DFT results

formula	space group	system	theory	remark	total magnetic moment per atom [μB per atom]
FePd<sub>5</sub>Sb	P4/mmm, #123	-	DFT (PBEsol)	-	0.00
pyrochlore Y<sub>2</sub>Mo<sub>2</sub>O<sub>7</sub>	-	(001)-plane biaxial strain: +1%	DFT (PBEsol)	-	0.36
YFeCd<sub>5</sub>	P4/mmm, #123	(110)-plane biaxial strain: -0.8%	HSE06 hybrid DFT	not the ground state	0.00
CsEuTe<sub>2</sub>	P6<sub>3</sub>/mmc, #194	-	DFT (PBEsol)	-	1.52
Fe10InSn	C2/m	-	r2SCAN meta-GGA	-	2.20
MgMn2SSe2	Imm2	on the lattice of MgZn2SSe2	r2SCAN meta-GGA	-	1.67
Fe<sub>6</sub>In<sub>2</sub>SnSb	P-6m2, #187	magnetic ordering: ferromagnetic	r2SCAN meta-GGA	-	1.56
Sc<sub>6</sub>CrIr<sub>5</sub>	Immm, #71	under an applied pressure of 6 GPa	BLYP	-	0.24
C15 PuNi<sub>2</sub>	-	-	optB86b-vdW	-	1.68
Sr<sub>2</sub>VGeO<sub>6</sub>	Fm-3m, #225	-	BLYP	-	0.10
Tl<sub>2</sub>VSiO<sub>5</sub>	P4/nmm, #129	-	PBE+U	-	0.11
Ag<sub>5</sub>Ni<sub>4</sub>	I4/mmm, #139	-	DFT (PBEsol)	-	0.20
TiMnTe<sub>8</sub>	P422, #89	-	DFT (PBEsol)	-	0.20
MoAu<sub>5</sub>	P2/m, #10	(001)-plane biaxial strain: +0.8%	r2SCAN meta-GGA	-	0.00
MnNi<sub>5</sub>Ga<sub>4</sub>	P4/mmm, #123	lattice parameters set to MnNi<sub>5</sub>Al<sub>4</sub> values	DFT (PBEsol)	-	0.41
Fe<sub>3</sub>Co<sub>2</sub>	I4/mmm, #139	-	WC	-	2.22